Computed values

With r²SCAN+rVV10, we obtain for SrI2 [Pnma] an orientation-averaged dn/dp of 59.63 10⁻³ per GPa, a stress-optical constant C_max of 12.9 per TPa, a maximum M2 (longitudinal acoustic mode) of 124.11 10⁻¹⁵ s³/kg and a maximum Brillouin figure of merit n⁷p²/(ρv) of 617.5 10⁻⁹ m² s/kg.